{"formula": "Y3Ru2Pt", "sg": "P4/mmm", "xc": "r2SCAN meta-GGA", "phonon-induced electrical resistivity parallel to the basal plane at 300 K [μΩ-cm]": 8.671, "c-axis resistivity due to electron-phonon scattering at 300 K [μΩ-cm]": 5.183, "electron-phonon mass enhancement parameter λ": 0.138, "electronic MFP λe (T = 300 K) [nm]": 23.78}